Simulation summary

amorphous indium-gallium oxide (2:1 In:Ga), O atom (bonded to 1 In and 2 Ga; 2.34 Å from the defect) at interstitial H (charge +1; as a hydroxyl; nearest metals In at 2.5 Å, In at 2.7 Å, Ga at 2.7 Å, In at 2.7 Å and In at 2.9 Å)
functional: r²SCAN
remark: such values missed their lab check; a learned potential made the glass
¹⁷O QCC (C_Q): 2.93 MHz
EFG tensor asymmetry: 0.66

ZrO₂ in the monoclinic P21/c phase with cation-site fractions of 3.12% Y and 3.12% Gd and a compensating O-site vacancy fraction of 1.56%, stress-free, one quasi-random Zr30YGdO63 cell
functional: r2SCAN+rVV10
crystal density: 5.824 g/cc
effective polar phonon frequency: 345 cm^-1